Calculations on the (110) surface plane of In3 Na1 [C2/m, #12] with r2SCAN yield a surface energy of 0.49 J/m2.